DFT results

rev-vdW-DF2 predicts that Cr_Se in free-standing monolayer 2H-WSe2 (remark: a lower bound, as the guest's own compounds aren't counted; not checked against measurements) has a formation energy when neutral (W-rich, with Cr from bcc Cr) of 3.53 eV and a formation energy when neutral (Se-rich, with Cr from bcc Cr) of 4.27 eV. r2SCAN+rVV10 gives Bi on Mo's site in free-standing monolayer 2H-MoS2 (remark: a lower bound, as the guest's own compounds aren't counted; not checked against measurements) a formation energy when neutral (Mo-rich, with Bi from solid Bi) of 6.42 eV and a formation energy when neutral (S-rich, with Bi from solid Bi) of 3.64 eV. HSE06 gives Ir_W in free-standing monolayer 2H-WS2 (remark: a hybrid suits the metal reservoir poorly; not checked against measurements) a formation energy when neutral (from fcc Ir and bcc W) of 4.19 eV.